Simulation summary

compound  symmetry  method  result
C21H16N2  #2  r2SCAN+rVV10  electron DOS mass mde 2.4 m0; conduction band effective density of states Nc at 300 K 9.5e+19 cm⁻³; spacing of the two lowest CBs 0.10 eV; effective hole mass 6.1 m0; mdh* 7.9 m0; Nv at 300 K 5.6e+20 cm⁻³
La2YbSnO6  #148  r²SCAN  electron DOS mass mde 0.49 m0; conduction band effective density of states Nc at 300 K 8.7e+18 cm⁻³; spacing of the two lowest CBs 0.37 eV; energy offset between the first and second valence bands 0.02 eV
C17H15BrO2S  P-1  r2SCAN+rVV10  electron DOS mass mde 10 m0; conduction band effective density of states Nc at 300 K 8.3e+20 cm⁻³; spacing of the two lowest CBs 0.00 eV; effective hole mass 14 m0; mdh* 9.9 m0; Nv at 300 K 7.8e+20 cm⁻³
KZnSb  #187  r2SCAN+rVV10  electron DOS mass mde 1.4 m0; conduction band effective density of states Nc at 300 K 4.2e+19 cm⁻³; spacing of the two lowest CBs 1.07 eV; effective hole mass 0.35 m0; mdh* 0.98 m0; Nv at 300 K 2.4e+19 cm⁻³
Cs4Os2OCl10  #61  r2SCAN+rVV10  electron DOS mass mde 20 m0; conduction band effective density of states Nc at 300 K 2.2e+21 cm⁻³; spacing of the two lowest CBs 0.00 eV; effective hole mass 28 m0; mdh* 9.8 m0; Nv at 300 K 7.7e+20 cm⁻³
Gd2Ti2O7  #12  r²SCAN  electron DOS mass mde 15 m0; conduction band effective density of states Nc at 300 K 1.5e+21 cm⁻³; energy difference from the first conduction band to the next with the same spin 0.01 eV; effective hole mass 2.4 m0; mdh* 3.0 m0; Nv at 300 K 1.3e+20 cm⁻³
C6H24F6N2O2Sn  C2/m  r2SCAN+rVV10  electron DOS mass mde 1.1 m0; conduction band effective density of states Nc at 300 K 2.8e+19 cm⁻³; spacing of the two lowest CBs 1.99 eV; effective hole mass 28 m0; mdh* 16 m0; Nv at 300 K 1.7e+21 cm⁻³
BaCdZn2F8  P-1  r²SCAN  electron DOS mass mde 0.57 m0; conduction band effective density of states Nc at 300 K 1.1e+19 cm⁻³; spacing of the two lowest CBs 2.70 eV; effective hole mass 8.5 m0; mdh* 9.2 m0; Nv at 300 K 7e+20 cm⁻³